Simulation summary

At the r2SCAN level, ZrTi3 in Cmcm shows a volume of 19 Å³ per atom.
According to rev-vdW-DF2, Ge$_2$W in I4/mmm, tetragonal has a volume of 16 Å³ per atom.
According to optPBE-vdW, C$_4$Mo$_2$NbTi in Pmm2, orthorhombic has a volume of 11 Å³ per atom.
According to PBEsol, AlInLaY in F$\bar{4}$3m, cubic has a volume of 26 Å³ per atom.
According to HSE06, Ag$_4$AuNi in P4/mmm, tetragonal has a volume of 16 Å³ per atom.
According to HSE06, HgPb$_4$Te$_6$Zn in P3m1, trigonal has a volume of 41 Å³ per atom.
According to r2SCAN, Cs$_2$Mg$_2$S$_4$Sr in C2/m, monoclinic (-1.6% (001) biaxial strain) has a volume of 29 Å³ per atom.
According to r2SCAN, AlBiO2 in C2/m has a volume of 14 Å³ per atom.